Simulation summary

hexagonal Mg8ZnN6 (P6_3/mcm, no. 193) by r2SCAN => electronic part of the relative permittivity at the r²SCAN level 5.18
tetragonal LiSrN (P4_2/mmc, no. 131), (201) surface by r²SCAN+rVV10 => surface energy per unit area 0.9 J/m^2
Hf3SiC2 (P63/mmc) by rev-vdW-DF2 => average volume per atom 14 Å³/atom
orthorhombic BaIn2Te4 (Cccm, no. 66) by HSE06, with r²SCAN's spin-orbit correction => calculated energy gap of the photodiode's absorbing layer 1.46 eV
monoclinic La4IrO7 (C2/m, no. 12), (20-1) surface by r2SCAN => surface energy per unit area 0.7 J/m^2
HfNbC2 (R-3m) by r2SCAN => r2SCAN electron-phonon resistivity at 300 K in the lowest-resistivity direction 19.46 μΩ cm, resistivity ratio of the least conductive to the most conductive direction at the r2SCAN level 1.14, ρph(77 K) from Ziman's formula with r2SCAN 2.16 μΩ cm, temperature coefficient of resistivity (TCR) due to electron-phonon scattering at 300 K, calculated with r2SCAN 0.445 % per K, Drude relaxation time at 300 K (r2SCAN) 6.7 fs, Drude plasma frequency calculated with r2SCAN 5.86 eV
monoclinic lanthanum diselenide (P2_1/c, no. 14) by Boltzmann equation in r²SCAN => relative coherence contribution to the lattice thermal conductivity at 300 K (BTE, r2SCAN) 7.32 %, max-to-min anisotropy ratio of the phonon thermal conductivity at 300 K from r²SCAN BTE calculations 1.17, lattice thermal conductivity along the least conductive direction at 300 K (r2SCAN) 1.99 W/(m·K), r2SCAN Boltzmann-equation mean phonon linewidth relative to frequency at 300 K 1.46 %, κl,avg (300 K, phonon BTE, r2SCAN) 2.21 W/(m·K)
rhombohedral ZnAlPS (R3m, no. 160) by DD-r²SCANH with spin-orbit coupling => DD-r2SCANH minimum direct gap minus fundamental gap 0.16 eV
Ba2PrAlSe5 (Cmc21), carriers: both by HSE06 (remark: without spin-orbit coupling) => HSE06 hole complexity factor 1.7, assured hole Fermi surface complexity factor (HSE06) 1.7, minimum same-k energy spacing between the topmost valence band and the next near the valence band maximum in HSE06 0.00 eV
orthorhombic PdTlPb (Fmmm, no. 69) by r2SCAN => average volume per atom 23 Å³/atom
reidite (zirconium orthosilicate) by r2SCAN => enthalpy of formation -3.4 eV/atom; vs experimental value: ZrSiO4 (phase not stated): formation enthalpy -2036 kJ/mol (298 K)
orthorhombic Sc2SiS (Cmcm, no. 63) by r2SCAN (remark: without scattering by electrons; metallic, and in good metals electrons carry most of the heat; the lattice part leaves out scattering by electrons, so may be too high) => electronic part of the thermal conductivity at 300 K derived from the electrical resistivity via the W–F law 19.00 W/(m·K), κph,a (300 K, r2SCAN BTE) 18.96 W/(m·K), lattice contribution to the thermal conductivity along b at 300 K (Boltzmann transport, r2SCAN meta-GGA) 9.89 W/(m·K), κL,c(300 K) from DFT (r2SCAN) + phonon BTE 20.30 W/(m·K), isotopically pure average lattice thermal conductivity at 300 K (r2SCAN, BTE) 16.56 W/(m·K), lattice thermal conductivity along the most conductive direction at 300 K (BTE, r2SCAN) 20.30 W/(m·K)
Th2HfB6C3 (P6/mmm) by r2SCAN => enthalpy of formation -0.7 eV/atom
rhombohedral Y2CuAl3 (R-3m, no. 166) by r2SCAN => theoretical density 4.63 g/cc, decomposition energy (negative if stable) 25 meV atom⁻¹, cohesive energy of the solid 4.33 eV/atom, DOS at the Fermi level 0.59 per eV per atom
Tb3Ni4Si4 (Immm), (101) surface, no spin by r2SCAN => E_vac − EF 2.9 eV
tetragonal CuCrTeO6 (P4_2nm, no. 102) by r²SCAN+U => largest atomic magnetic moment 2.25 μ_B, volume magnetization μ0M 0.13 T, abs(P(EF)) 100 %, energy change from FM to the most stable non-FM ordering -72 meV per magnetic atom